DFT results

A platinum substitutional on nickel (Pt_Ni) (site 2 of 2) in Co2Ni3Si10 in C2/m (1 in 6) was studied in PBE, where its lattice constant a equals 6.643 Å, its lattice constant b equals 19.27 Å, its lattice constant c equals 3.845 Å, its mean distance from the doped site to its 8 nearest neighbours equals 2.477 Å and its change in volume per atom equals 2.511 %. ZnSnO3 in C2/m was studied in HSE06@PBE, where its theoretical band gap equals 2.97 eV. When ZnSnO3 (phase not stated) is measured, the band gap is 3.5 eV (1e+20 carriers per cm³). Within PBE, BeZn5O6 in P31m (remark: doubtful) is found to have a mean electronic relative permittivity of 4.490 and a long-wavelength refractive index (mean over directions) of 2.119. A sheet of Bi3Sb3Se3TeS5 was studied in r2SCAN (remark: doubtful), where its electron affinity equals 4.67 eV. The (100) surface plane of Cd2ZnTe3 in Imm2 (6.7 Å film) was studied in PBEsol, where its electron affinity equals 3.65 eV. DyAlO3 in R-3c was studied in PBE, where its magnetic moment equals 1.00 μB per atom. The (10-10) surface plane of wurtzite MgSe (7.3 Å film) was studied in RPBE+D3, where its electron affinity equals 3.47 eV. The (001) surface plane of beta-Co (19.3 Å film) was studied in LDA, where its density of states within about 0.2 eV of the Fermi level equals 1.240 states/eV per atom, its spin polarisation near the Fermi level equals -66.07 % and its largest spin moment on one atom equals 1.773 μB. Within LDA, a 2D slab of ordered GeSe0.25S0.75 is found to have a formation energy of -0.22 eV per atom. Within PBEsol, a neutral O vacancy (next to 2 W) in IrWO5 in Amm2 (28-atom cell, from the pure elements) is found to have a formation energy of 4.96 eV. Within PBEsol, the (010) surface plane of CoWP in Pnma (7.5 Å film) (remark: doubtful: it includes the strain energy of another functional's geometry) is found to have a surface energy of 2.87 J/m². The (100) surface plane of ordered Hf0.5Ti0.5O2 in P-421m (7.0 Å film) was studied in LDA, where its ionization energy equals 7.86 eV. Within vdW-DF, the (001) surface plane of Sr2AgO4 in I4/mmm (6.2 Å film) (remark: doubtful) is found to have a surface energy of 0.81 J/m². The (110) surface plane of FeCoNi2 in Pmm2 (6.1 Å film) was studied in PBE, where its surface energy equals 1.98 J/m². Within PBE, a neutral silicon vacancy (V_Si) (next to 3 Mo, 5 Si and 2 W) in W2MoSi6 in Fmmm (27-atom cell, from the pure elements) is found to have a formation energy of 2.67 eV. Within PBE, MgCd2ZnS4 in Amm2 is found to have an electron effective mass of 0.19 electron masses. Within PBEsol, NiFe in C2/m is found to have a density of states within about 0.2 eV of the Fermi level of 0.934 states/eV per atom, a mean Fermi velocity of 2.651 10⁵ m/s, a spin polarisation near the Fermi level of -55.29 % and a largest spin moment on one atom of 2.506 μB. Experimentally, Fe0.5Ni0.5 (alloy, Fm-3m) has an ordered moment of 2.6 μB (for Fe, neutron diffraction and magnetometry). The (111) surface plane of L12 Fe3Ge (6.3 Å film) was studied in LDA, where its magnetic moment equals 1.75 μB per atom. Within HSE06@PBE, Mg2TaMoO6 in R3 (remark: not the ground state) is found to have a theoretical widest gap near the Fermi level of 2.506 eV, a theoretical gap between filled and empty levels of 2.506 eV and a largest spin moment on one atom of 2.244 μB. Within PBE, Sc3AlInN5 in Cm is found to have a hole mass (harmonic mean over directions) of 0.594 m_e. Within r2SCAN+rVV10, Sb4SeS3Te2 in Pm is found to have a highest zone-centre vibration of the computed cell of 273.5 cm⁻¹ and an energy of mixing from Sb2Se2Te and Sb2S2Te in the R-3m structure of -6.823 meV/atom. Within PBEsol, Al2InGaTe4 in I222 is found to have a density of 5.671 g/cm³, a mean distance to the nearest neighbour of 2.813 Å, a lattice constant a of 6.607 Å, a lattice constant b of 8.142 Å, a lattice constant c of 8.153 Å and a mean distance from In to its 4 nearest neighbours of 3.360 Å. The (0001) surface plane of trigonal Te (6.0 Å film) was studied in HSE06@PBE, where its electron affinity equals 5.15 eV. Measurements on Te (P3121) find an electron affinity of 4.6 eV. Within LDA, Sb substituting for Sn (site 2 of 2) in Sn3GeO8 in Immm (1 in 6) (remark: doubtful) is found to have a substitution energy of 1.42 eV. The (001) surface plane of MgCuO2 in I41/amd (6.8 Å film) was studied in MACE-MPA-0 (machine-learned potential), where its surface energy equals 0.28 J/m². The (10-10) surface plane of w-BN in P63mc (4.4 Å film) was studied in PBEsol, where its ionization energy equals 5.82 eV. ZnSnAsP in Cc was studied in HSE06@PBE, where its theoretical band gap equals 1.02 eV. Within PBE, a copper substitutional on zinc (Cu_Zn) in ordered ZnTe0.75S0.25 in P-43m (25% Cu) is found to have a theoretical widest gap near the Fermi level of 0.920 eV and a theoretical gap between filled and empty levels of 0.000 eV. Within PBEsol, the (11-20) surface plane of CoZnAsBr in R3m (7.0 Å film) is found to have a surface energy of 0.19 J/m². The (010) surface plane of In2GaN2As in Imm2 (3.7 Å film) was studied in PET-OMat-S (machine-learned potential), where its surface energy equals 0.48 J/m². Within PBEsol, a manganese substitutional on osmium (Mn_Os) in orthorhombic OsB2 (1 in 8) is found to have a substitution energy of -0.83 eV. Within HSE06, F substituting for O in CsCuO in Cmcm (12.5% F) is found to have a theoretical gap between filled and empty levels of 1.205 eV, a net spin moment of the cell of 1 μB and a largest spin moment on one atom of 0.215 μB.